First-principles data

optB86b-vdW predicts that Ta6AlGa in Amm2 (periodic 1/1 multilayer) has an electronic DOS in a window of about ±0.4 eV centered on the Fermi energy of 0.600 states/eV per atom.
WC gives BaCa2Mg in P4mm an E_f of -0.04 eV per atom.
r2SCAN gives InGaP2 in P3m1 (periodic 2/2 multilayer) a V/N of 22.9 Å3/atom.
MACE-MPA-0 (machine-learned potential) gives Ba2TaNbO6 in P4/mmm (periodic 1/1 multilayer) an E_f of -2.96 eV per atom.
PBEsol gives Sr2SbBr in R-3m a V/N of 35.4 Å3/atom.
LDA gives SnSi2Ge2C in Pm (periodic 1/1 multilayer) a calculated VBM–CBM gap of 0.00 eV.
PBEsol predicts that Co4Ag in R-3m has a magnetization M of 1.33 μ_B/atom.
MACE-MPA-0 (machine-learned potential) gives SrGa3Al in I4mm a c44 of 22.22 GPa, a largest normal-mode wavenumber at the simulation cell's Brillouin-zone center of 277.2 cm^-1, a Voigt-Reuss-Hill Poisson ratio ν_VRH of 0.298, a longitudinal wave speed cL in a polycrystal of 3.744 km/s, a polycrystalline transverse sound velocity of 2.007 km/s and an elastic Debye temperature θD of 238.3 K.
r²SCAN+D3(BJ) predicts that a 2D sheet of Ca2In2S5 (parallel-stacked bilayer with S directly above non-interfacial S) has an ionization potential (IP) of 5.89 eV.
WC predicts that Zr2SiGe3 in Amm2 has an electronic DOS in a window of about ±0.4 eV centered on the Fermi energy of 0.772 states/eV per atom.
MACE-MPA-0 (machine-learned potential) gives BaNiS3 in P63/mmc an E_f of -0.92 eV per atom.
r2SCAN predicts that Zn2TaN3 in Cmc21 has an effective mass of electrons of 0.75 m0.
PBEsol predicts that NbVRu3Ge2 in R3m (2 + 2 superlattice) has a V/N of 14.9 Å3/atom.
r2SCAN gives SrCaAg2As2 in P-3m1 a shear modulus (VRH average) of 33.81 GPa, a VRH-averaged elastic modulus E of 84.92 GPa, a c11 of 135.7 GPa, a c12 of 56.30 GPa, a c13 of 26.18 GPa and a c33 of 71.65 GPa.
MACE-MPA-0 (machine-learned potential) predicts that Ru4SiGe in Pmc21 (periodic 1/1 multilayer) has a shear modulus (VRH average) of 98.92 GPa, a VRH-averaged elastic modulus E of 266.8 GPa, a largest normal-mode wavenumber at the simulation cell's Brillouin-zone center of 335.7 cm^-1, a Voigt-Reuss-Hill Poisson ratio ν_VRH of 0.349, a longitudinal wave speed cL in a polycrystal of 6.439 km/s and a polycrystalline transverse sound velocity of 3.104 km/s.
r2SCAN predicts that HfVNi2Ge2 in Pmm2 (periodic 1/1 multilayer) has a magnetization M of 0.32 μ_B/atom.